{"compound": "NbMoO4 (niobium molybdenum oxide)", "space_group": "No. 119", "system": "(100) surface plane, film thickness 7.9 Å", "method": "rMS-RPBEl", "vacuum work function [eV]": 3.53}
{"compound": "Ge1 Mo1 Si1", "space_group": "No. 129", "system": "(100) surface plane, film thickness 8.5 Å", "method": "r²SCAN", "vacuum work function [eV]": 4.75}
{"compound": "MgSc5Se6", "space_group": "C2/m", "system": "(010) surface, 17.2 Å film", "method": "HSE", "vacuum work function [eV]": 3.01}
{"compound": "CaFePN", "space_group": "P4/nmm", "system": "(100) surface, 7.3 Å film", "method": "v2-sregTM", "remark": "doubtful", "vacuum work function [eV]": 3.77}
{"compound": "FePtCu2 intermetallic", "space_group": "No. 99", "system": "(110) surface plane, film thickness 9.5 Å", "method": "r²SCAN", "vacuum work function [eV]": 4.82}
{"compound": "Ag8In intermetallic", "space_group": "No. 139", "system": "(001) surface plane, film thickness 4.1 Å", "method": "HSE", "remark": "doubtful: the k-mesh, or the interpolation on it, may be too coarse", "vacuum work function [eV]": 4.26}
{"compound": "YCu4Al2 intermetallic", "space_group": "No. 139", "system": "(101) surface plane, film thickness 11.9 Å", "method": "HSE", "vacuum work function [eV]": 4.65}
{"compound": "Ir3Co2 intermetallic", "space_group": "No. 166", "system": "(10-11) surface plane, film thickness 4.6 Å", "method": "GGA-PBEsol", "vacuum work function [eV]": 5.14}
{"compound": "VMo4GeSi2", "space_group": "I4/mcm", "system": "(101) surface, 4.3 Å film", "method": "BLYP", "vacuum work function [eV]": 3.85}
{"compound": "TaFeTe2 (tantalum iron telluride)", "space_group": "No. 156", "system": "ultrathin sheet, 1L nanosheet", "method": "TASK", "remark": "doubtful", "vacuum work function [eV]": 3.77}
{"compound": "CaPt2AlGe", "space_group": "P4/nmm", "system": "(100) surface, 4.1 Å film", "method": "GGA-PBEsol", "vacuum work function [eV]": 3.69}
{"compound": "Ru4Ir4Ni intermetallic", "space_group": "No. 139", "system": "(001) surface plane, film thickness 3.8 Å", "method": "HSE", "vacuum work function [eV]": 5.17}
{"compound": "Mg2GaAl2 intermetallic", "space_group": "No. 10", "system": "(001) surface plane, film thickness 13.8 Å", "method": "r²SCAN", "vacuum work function [eV]": 4.22}
{"compound": "YPd2Ge2 (yttrium palladium germanide)", "space_group": "No. 139", "system": "(100) surface plane, film thickness 8.4 Å", "method": "GGA-PBEsol", "vacuum work function [eV]": 4.34}
{"compound": "FePd2Ni5 intermetallic", "space_group": "No. 139", "system": "(100) surface plane, film thickness 7.3 Å", "method": "HSE", "vacuum work function [eV]": 4.46}
{"compound": "V2AuS4 (vanadium gold sulfide)", "space_group": "No. 44", "system": "(110) surface plane, film thickness 9.2 Å", "method": "HSE", "vacuum work function [eV]": 4.84}